Computed values

Formula & System & Functional & Remark & Result \\
\hline
reaction MoCp2Cl2* + AlH3* → MoCp2Cl* + AlH3Cl* on Mo(110) & - & r2SCAN+rVV10//rev-vdW-DF2 & this method puts whole depositions too far uphill; a bond is so stretched that an adsorbate may be little more than its pieces & reaction energy (each species adsorbed separately) -2.97 eV \\
elementary step HCOOH* → HCOO* + H* on CO-covered Ru(0001) with 9.8 preadsorbed CO per nm² & periodic surface cell of 1.02 square nanometres & r2SCAN+rVV10//rev-vdW-DF2 & not checked against measurements & reaction energy (each species adsorbed separately) -0.55 eV \\
CH$_{3}$CCH* → CH$_{3}$CC* + H* on the Si-terminated (10$\bar{1}$1) surface of hexagonal MoSi$_{2}$ & - & RPBE//rev-vdW-DF2 & not checked against measurements & reaction energy (each species adsorbed separately) 0.42 eV \\
the reaction Al(C2H5)3I* → Al(C2H5)2I* + C2H5* on Al-terminated Al3Ti(110) & - & rev-vdW-DF2 & this method puts whole depositions too far uphill & reaction energy (each species adsorbed separately) -0.31 eV \\
adsorbate-free rutile-type TiO$_{2}$(110) & etch step HCl(g) → Cl (on 1 Ti) + H (on 1 O) (HCl splitting its H-Cl bond, starting over Ti and O), in-plane supercell area: 1.15 nm2 & r2SCAN+rVV10 & not checked against measurements; sensitive to the slab's thickness & reaction energy (from the separated reactants to the product) -1.54 eV \\
reaction SiCl2N(CH3)2* → N(CH3)2* + SiCl2* on Si/Ti-terminated C54-TiSi2(131) (axes a < b < c) & - & r2SCAN+rVV10//rev-vdW-DF2 & not checked against measurements & reaction energy (each species adsorbed separately) -0.57 eV \\
reaction H2O* + O* → 2 OH* on Al-terminated θ-CuAl2(001) & - & optB88-vdW//rev-vdW-DF2 & not checked against measurements & reaction energy (each species adsorbed separately) -0.25 eV \\
reaction SiF* → F* + Si* on Si/Ti-terminated Ti5Si3(0001) & - & RPBE//rev-vdW-DF2 & not checked against measurements; its magnetic state may differ from rev-vdW-DF2's; the program warned about an electronic state & reaction energy (each species adsorbed separately) -0.92 eV \\
clean W(110) & reaction SiMe3Cl → SiC3H9* + Cl* (SiMe3Cl = chlorotrimethylsilane), 1.13 nm² periodic slab model & rev-vdW-DF2//r2SCAN+rVV10 & not checked against measurements & reaction energy (from the separated reactants to the adsorbed products, with the surface annealed) -2.15 eV \\
bare bixbyite In2O3(111) & ligand transfer O* + NbCl5 → O-NbCl4* + Cl*, which hands Cl to a top In atom (originally bonded to 5 O), 1.78 nm² cell & r2SCAN+rVV10 & not checked against measurements; other bonds change too & reaction energy (from the separated reactants to the product) -3.89 eV; reaction energy (from the separated reactants to the product, at the best site found) -3.50 eV \\
a-HfO$_{2}$ (6.7 OH/nm²) & reaction [C2H5O]* + HfCp(NMe2)3 → NMe2* + [C2H5O]Hf(C5H5)(NMe2)2 (HfCp(NMe2)3 = (cyclopentadienyl)tris(dimethylamido)hafnium) at a full inhibitor layer of ethanol (bound by EtOH + OH* → C2H5O* + H2O; 5.9 per nm²), 1.19 nm² periodic slab model & rev-vdW-DF2//r2SCAN+rVV10 & not checked against measurements; one patch of a glass that a learned potential made & reaction energy (from the separated reactants to the separated products) 0.53 eV \\
amorphous Si$_{3}$N$_{4}$ with 4.3×10¹⁴ cm⁻² NH$_{2}$ and 4.3×10¹⁴ cm⁻² NH & reaction [C2H3O2]* + MoOF4 → F* + [C2H3O2]MoOF3 at a full inhibitor layer of acetic acid (bound by AcOH + NH2* → C2H3O2* + NH3; 4.3 per nm²), 1.16 nm² periodic slab model & HSE06-D3(BJ)//r2SCAN+rVV10 & not checked against measurements; its edge-sharing tetrahedra may be unusually reactive; one patch of a glass that a learned potential made; the slab has a lower form & reaction energy (from the separated reactants to the separated products) -0.09 eV \\
dissociation of adsorbed CH$_{3}$C(O)$_{2}$CHC(CH$_{3}$)O into adsorbed acetylacetonate and adsorbed O on Cu(111) & acac: acetylacetonate & rev-vdW-DF2 & not checked against measurements & reaction energy (each species adsorbed separately) -0.29 eV \\
reaction dmap* + NH3* → Hdmap* + NH2* on Ni(111) & Hdmap: 1-dimethylamino-2-propanol, dmap: 1-dimethylamino-2-propoxide & RPBE//rev-vdW-DF2 & not checked against measurements & reaction energy (each species adsorbed separately) 0.65 eV \\
SiIN(C(CH$_{3}$)(NCH(CH$_{3}$)$_{2}$))(CH(CH$_{3}$)$_{2}$)* → SiN(C(CH$_{3}$)(NCH(CH$_{3}$)$_{2}$))(CH(CH$_{3}$)$_{2}$)* + I* on Si-terminated CoSi$_{2}$(111) & - & RPBE//rev-vdW-DF2 & not checked against measurements & reaction energy (each species adsorbed separately) -0.93 eV \\
the reaction BH2F* → BHF* + H* on Rh(111) & - & rev-vdW-DF2 & not checked against measurements & reaction energy (each species adsorbed separately) -1.21 eV \\
amorphous SiO2 with 4.1 OH per nm² & reaction O-H* + MoO2Br2 → O-MoOBr2(OH)*, 1.45 nm² cell & r2SCAN+rVV10 & not checked against measurements; one patch of a glass that a learned potential made; the slab has a lower form & reaction energy (from the separated reactants to the adsorbed products) -0.39 eV \\
elementary step cyclo[C(CH$_{2}$)CCHCHCH]* + O* -> cyclo[C(CH)CCHCHCH]* + OH* on the Pt(111) surface & - & r2SCAN+rVV10//rev-vdW-DF2 & not checked against measurements & reaction energy (each species adsorbed separately) 0.43 eV \\
Si(110) with a single hydrogen atom chemisorbed on each first-layer silicon atom & etch step F2(g) → F (on a further H) + F (on the site's neighbour Si), with the surface's Si-H parted, which frees HF (the first reaction of F2 near the Si-Si chain bond of (*Si)(*SiH)2SiF), lateral cell size: 1.25 nm² & RPBE//r2SCAN+rVV10 & not checked against measurements & reaction energy (from the separated reactants to the product) -6.31 eV \\
clean monoclinic ZrO$_{2}$($\bar{1}$11) surface & etch step (*F)3(*O)2(*OH)ZrF → the surface without it + ZrF4(g) (ZrF4 leaving; once the site has reacted with 4 HF), in-plane supercell area: 1.33 nm2 & rev-vdW-DF2//r2SCAN+rVV10 & not checked against measurements; other bonds change too & reaction energy (to the separated products, at the best site found) 2.79 eV \\
dissociation of adsorbed AlClI$_{2}$ into adsorbed AlClI and an adsorbed I atom on Al-terminated γ-TiAl(110) & - & r2SCAN+rVV10//rev-vdW-DF2 & this method puts whole depositions too far uphill; the slab's lower magnetic state isn't used & reaction energy (each species adsorbed separately) 0.02 eV \\
CH$_{3}$CH$_{2}$CH$_{2}$CH* → CH$_{3}$CH$_{2}$CH$_{2}$C* + H* on the Si-terminated tetragonal WSi$_{2}$(112) surface & - & rev-vdW-DF2 & not checked against measurements & reaction energy (each species adsorbed separately) -0.38 eV \\
CCCCC* → CCC* + C2* on Si-terminated RhSi(011) (MnP-type, b < a < c) & - & optB88-vdW//rev-vdW-DF2 & not checked against measurements & reaction energy (each species adsorbed separately) 0.84 eV \\
amorphous MgSiO3 & reaction Mg-O + H2O → Mg-OH + H-O of one molecule with one Mg-O bond, at one 1.99 Å bond picked as typical, with the attacked Mg bonded to 5 O, and the leaving O to 1 Si and 2 Mg at angles of 121° and 145° to the bond & rev-vdW-DF2 on r2SCAN+rVV10 geometries & the same calculation in r2SCAN+rVV10 missed its lab check on reaction energies; a learned potential made the glass; other bonds change too; the search is unsure in glasses with a metal; the attacked bond doesn't fully break; the product is barely a minimum & reaction energy (from the free gas and the empty glass, negative if favourable) 0.62 eV \\